Relaxed structures from a DFT study of the reaction Ni(CH2CHCH2)2* → Ni(CH2CHCH2)* + CH2CHCH2* on Al/Ni-terminated NiAl(110) precovered with 2.1 CH3CH(CH2)CH3 per nm²

They can include metastable forms and reference structures, such as a clean host or a free molecule. Learned potentials proposed many of the starting structures, and made any amorphous part.

A slab (Al32C8H18Ni32), relaxed in rev-vdW-DF2 with the first 32 atoms held:
90
Lattice="9.9787 0 0 -3.3262 9.408 0 0 0 25" pbc="T T F"
Ni 0 0 6
Al 2.495 0 6
Ni 4.989 0 6
Al 7.484 0 6
Al -0.832 2.352 6
Ni 1.663 2.352 6
Al 4.158 2.352 6
Ni 6.652 2.352 6
Ni -1.663 4.704 6
Al 0.832 4.704 6
Ni 3.326 4.704 6
Al 5.821 4.704 6
Al -2.495 7.056 6
Ni 0 7.056 6
Al 2.495 7.056 6
Ni 4.989 7.056 6
Al 0.832 1.176 8.037
Ni 3.326 1.176 8.037
Al 5.821 1.176 8.037
Ni 8.316 1.176 8.037
Ni 0 3.528 8.037
Al 2.495 3.528 8.037
Ni 4.989 3.528 8.037
Al 7.484 3.528 8.037
Al -0.832 5.88 8.037
Ni 1.663 5.88 8.037
Al 4.158 5.88 8.037
Ni 6.653 5.88 8.037
Ni -1.663 8.232 8.037
Al 0.832 8.232 8.037
Ni 3.326 8.232 8.037
Al 5.821 8.232 8.037
Al 2.48 0.009 10.034
Al 7.487 0.021 10.024
Ni 9.968 0 10.012
Al -0.832 2.35 10.04
Ni 6.651 2.361 10.004
Al 5.802 4.714 10.03
Ni 8.292 4.687 10.004
Ni 4.988 7.071 10.011
Al 7.475 7.052 10.03
Ni 1.673 2.389 10.094
Al 4.151 2.36 10.063
Al 0.827 4.727 10.107
Ni 3.275 4.686 10.14
Ni 0.004 7.091 10.069
Al 2.487 7.055 10.071
Ni 1.659 9.383 10.063
Ni 3.306 1.138 11.941
Ni 5.01 3.563 11.945
Ni -1.694 8.23 11.935
Ni 3.402 8.307 11.932
Ni 8.306 1.185 11.967
Ni -0.065 3.498 11.97
Ni 6.641 5.88 11.965
Al 0.808 1.151 12.135
Al 5.812 1.21 12.113
Al -0.892 5.858 12.057
Ni 1.671 5.944 12.062
Al 4.194 5.909 12.099
Al 7.455 3.523 12.161
Al 5.835 8.24 12.163
Al 0.78 8.252 12.276
Al 2.466 3.519 12.452
H 1.662 6.124 13.945
C 1.269 7.186 14.014
H 3.069 8.375 14.271
H -0.067 3.709 14.364
C 2.696 3.355 14.486
H 0.299 7.053 14.531
H 3.657 2.824 14.612
H 4.398 0.419 14.773
H 1.352 1.694 14.836
H 2.863 4.376 14.874
C 2.246 7.982 14.911
C 1.603 2.667 15.314
C 0.328 3.503 15.379
H 3.504 6.308 15.538
C 1.531 9.177 15.539
H -0.467 2.992 15.944
H 0.525 4.477 15.86
C 2.894 7.107 15.986
H 5.552 0.383 16.133
H 0.721 8.834 16.203
H 2.127 6.634 16.622
H 3.553 7.706 16.635
H 3.007 1.729 16.705
C 2.106 2.358 16.731
H 1.337 1.836 17.322
H 2.363 3.292 17.257
